Simulation summary

- the reaction CH3CH2I* → C2H5* + I* on Ru(0001) precovered with 9.8 O per nm², 1.02 nm² cell: harmonic transition-state theory on r²SCAN+rVV10//rev-vdW-DF2 (remark: the same calculation in rev-vdW-DF2 missed its lab check on clean surfaces' barriers; a structure isn't fully relaxed; any barrier to entering the layer is left out) log10 γ (reaction probability per gas-phase collision with the surface, no blocking by the layer, 300 °C) 0.0